Simulation summary

a mean-field microkinetic model on r2SCAN+rVV10//rev-vdW-DF2 (worse than guessing on published processes) predicts that Ru thermal ALD on the Ru(0001) surface with Ru(acac)3 as the precursor and H₂O as the co-reactant (doses: 10 Pa for 2 s then 100 Pa for 10 s, with 5 s purges, acac: acetylacetonate) (remark: this model missed its lab check; the model has no sink for the precursor's carbon, so any that stays limits growth; no growth of Ru, with solid C favoured; that may be false, as this functional puts deposition too far uphill) has a net Ru GPC at 200 °C of 0.012 atoms/nm².